At the r2SCAN+rVV10 level, initially clean rutile TiO2(110) with 5.2 adsorbed HF molecules per nm² (1.15 nm² cell) (remark: a rebuilt layer, which a real surface needn't reach; from a provisional projection; sensitive to the slab's thickness) shows a mean ICOHP per F–Ti bond, added F with 2 Ti neighbours of -3.24 eV and a mean F-Ti bond order (ICOBI) for added F bonded to 2 Ti of 0.38.